[LAK] lanthanum palladium platinum nitride (La4PdPtN4) in Cmmm (remark: doubtful: it includes the strain energy of another functional's geometry): ΔEf = -1.41 eV per atom
[r2SCAN] In3GaSbAs3 in Pm: ΔEf = -0.25 eV per atom
[r2SCAN+D3(BJ)] AsSeCl in P21/m, nanosheet, thickness 1 layer: ΔEf = -0.36 eV per atom
[vdW-DF2] titanium telluride (Ti3Te2) in I4/mmm, nanosheet, thickness 1 layer: ΔEf = -0.36 eV per atom
[MACE-MPA-0 (machine-learned potential)] V4FeCo3Pt2Ni6 in C2: ΔEf = -0.17 eV per atom
[LDA] alpha-MgCl2 in R-3m, sheet, 1 layer: ΔEf = -1.97 eV per atom
[optB86b-vdW] strontium tantalum oxide (SrTa4O11) in P6322 (remark: doubtful: it includes the strain energy of another functional's geometry): ΔEf = -3.17 eV per atom
[PBEsol] Sr3Au2In7 intermetallic in C2/m: ΔEf = -0.44 eV per atom
[OFR2] yttrium scandium antimonide (YSc2Sb3) in I4/mmm (remark: doubtful: it includes the strain energy of another functional's geometry): ΔEf = -1.11 eV per atom
[PBEsol] Cs2GeCl5Br in I4mm: ΔEf = -1.47 eV per atom
[MACE-MPA-0+D3(BJ) (machine-learned potential)] Rh2BiPS2 in P21: ΔEf = -0.60 eV per atom
[PET-OMAD-S+D3(BJ) (machine-learned potential)] Cu4Mg2SiGeS8 in Amm2: ΔEf = -0.76 eV per atom
[r2SCAN] TaWCr2 intermetallic in P4/mmm: ΔEf = 0.10 eV per atom
[PBEsol] Cu2Ga6As3PTe4 in Fmm2: ΔEf = -0.26 eV per atom
[r2SCAN] SnGe5 in P21/m: ΔEf = 0.04 eV per atom
[HSE06] nickel vanadium oxide (Ni2V2O7) in C2/m: ΔEf = -2.07 eV per atom
[r2SCAN] TiPtCuAl intermetallic in F-43m: ΔEf = -0.78 eV per atom
[TM] RuAl2 intermetallic in Fddd: ΔEf = -0.70 eV per atom
[PBEsol] Ru2Ni7PtPd2 intermetallic in I4mm: ΔEf = 0.05 eV per atom
[r2SCAN] Ag3Cu intermetallic in P-6m2: ΔEf = 0.09 eV per atom
[r2SCAN+SOC] BaTeS3 in Pnma (remark: doubtful: it includes the strain energy of another functional's geometry): ΔEf = -1.09 eV per atom
[PET-OMat-S (machine-learned potential)] FeCo2B in Pna21: ΔEf = -0.20 eV per atom
[HSE06] Ag4Cu intermetallic in Pmmm (remark: doubtful: it includes the strain energy of another functional's geometry): ΔEf = 0.05 eV per atom
[r2SCAN+SOC] Sr3Pt4Zn4 intermetallic in I-43m (remark: doubtful: it includes the strain energy of another functional's geometry): ΔEf = -0.66 eV per atom
[HSE06] Hf4GaAsN2 in P-6m2 (remark: doubtful: it includes the strain energy of another functional's geometry): ΔEf = -1.24 eV per atom
[PET-MAD-S 1.6 (machine-learned potential)] CuBiSF2 in Cmcm: ΔEf = -1.48 eV per atom
[r2SCAN+D3(BJ)] niobium tin platinum selenide (NbSn2PtSe8) in P2/m: ΔEf = -0.50 eV per atom
[AM05] TiTaW2 intermetallic in F-43m (remark: doubtful: it includes the strain energy of another functional's geometry): ΔEf = -0.03 eV per atom
[PBEsol] Nb4CoIr3Pb4 intermetallic in P-43m: ΔEf = -0.09 eV per atom
[PBEsol] magnesium lanthanum iron sulfide (MgLa2FeS6) in R-3: ΔEf = -1.41 eV per atom
[r2SCAN] NiCu2Al2 intermetallic in Cm: ΔEf = -0.33 eV per atom
[HSE06] Zn3V2O8 in Cmce: ΔEf = -2.02 eV per atom